DFT results

At the SG4 level, the (100) surface of TiNi2Al5 (I4/mmm) (5.9 Å film) shows a DOS within ~0.2 eV of EF of 0.489 states/eV per atom.
According to HSE06, MgZnGa (P-6m2) has a DOS within ~0.2 eV of EF of 0.285 states/eV per atom and an avg. Fermi velocity vF of 12.08 10⁵ m/s.
According to r2SCAN, a (110) film of Au8Ag (about 12 Å thick ({100} on the underlying cubic axes), with Pd for the outermost Au) has a DOS within ~0.2 eV of EF of 0.451 states/eV per atom.
According to HSE06, the (100) surface of Ti2Zn5Si (Pbam, orthorhombic) (8.2-Å-thick slab) has a DOS within ~0.2 eV of EF of 0.385 states/eV per atom.
At the HSE06 level, the (110) surface of Ta2WMo3N4 (P4mm) (6.4 Å film) shows a DOS within ~0.2 eV of EF of 0.299 states/eV per atom.
At the r2SCAN level, the (11-20) surface of Au2Cu2Sn3Bi (P3m1, trigonal) (10.7-Å-thick slab) shows a DOS within ~0.2 eV of EF of 0.435 states/eV per atom.
According to r2SCAN, the (10-10) surface of Y3IrAu2In3 (P-62m, hexagonal) (6.6-Å-thick slab) has a DOS within ~0.2 eV of EF of 0.857 states/eV per atom.
According to LDA, the (100) surface of CaPdCd (Pnma, orthorhombic) (10.8-Å-thick slab) has a DOS within ~0.2 eV of EF of 0.488 states/eV per atom.
According to OFR2, Zr6Ga2Al (P-62m, hexagonal) has a DOS within ~0.2 eV of EF of 1.180 states/eV per atom.
At the BLYP level, the (001) surface of ZrTa5Mo6 (Immm, orthorhombic) (20.4-Å-thick slab) shows a DOS within ~0.2 eV of EF of 0.842 states/eV per atom.
At the PBEsol level, the (100) surface of Rh4NiZn (C2/m, monoclinic) (13.0-Å-thick slab) shows a DOS within ~0.2 eV of EF of 1.582 states/eV per atom.
At the r2SCAN level, Ni4Cu5 (I4/mmm, tetragonal) shows a DOS within ~0.2 eV of EF of 0.767 states/eV per atom, a spin polarization ratio near the Fermi energy of -54.55 % and a largest on-site spin moment of 0.472 μB.